## O_i near the m-HfO2(001)/a-SiO2 interface, 6.3 Å into the monoclinic HfO2 from interface 1, bonded to 3 Hf + 1 O at charge +2, bonded to 3 Hf at charge -2
TASK results
remark: one site in one model; a metastable level in HSE06; the same calculation in HSE06 missed its lab check
Fermi level above the monoclinic HfO2 VBM at which charge states +2 and +1 have equal formation energy: 0.81 eV
Fermi level above the monoclinic HfO2 VBM at which charge states +1 and 0 have equal formation energy: 0.39 eV
Fermi level above the monoclinic HfO2 VBM at which charge states 0 and -1 have equal formation energy: 1.82 eV